Mg2STe (space group R3m), neutral Mg vacancy (next to 1 S and 3 Te), 64-atom cell, from the pure elements / MS0 (remark: doubtful: it includes the strain energy of another functional's geometry) / E_form 3.71 eV
Al6PAs3Sb2 (space group Pm), V_As^0 (site 2 of 3), calculated in a cell of 24 atoms / TASK (remark: doubtful) / total spin moment per cell 0.325 μ_B / highest spin moment of any atom 0.037 μ_B
ordered Hg0.25Zn0.75Se (space group Pmn2_1) / DFT (LDA) (remark: doubtful: it includes the strain energy of another functional's geometry) / ΔE_f -0.47 eV per atom
PtNbSi (110) surface (space group Pnma), thickness t = 4.9 Å / DFT-r2SCAN / work function 4.76 eV
ordered HfAs0.5P0.5 (space group R3m), V_Hf^0 (site 2 of 2), calculated in a cell of 52 atoms / DFT-r2SCAN / density of states within about 0.4 eV of the Fermi energy 0.240 states/eV per atom
ordered Sc0.5Al0.5N (space group P3m1) / DFT (LDA) / calculated lowest direct bandgap 2.948 eV
Sn4AuCo (space group R-3m) / DFT-PBEsol / density of states within about 0.2 eV of the Fermi energy 0.430 states/eV per atom / G_VRH 25.67 GPa / modulus of elasticity (Hill average) 70.34 GPa / second-order elastic constant C11 123.9 GPa / second-order elastic constant C12 72.20 GPa / second-order elastic constant C13 76.57 GPa
ordered MoS0.5Se0.5Te, sheet / N12-SX (remark: doubtful) / electron affinity 3.50 eV